Calculated properties

TiGeS2Se2, sheet | PBEsol (remark: doubtful: the cell and its end members may not have kept one structure) | ΔE_mix vs. isostructural 2D TiSSe and 2D GeSSe 26.53 meV/atom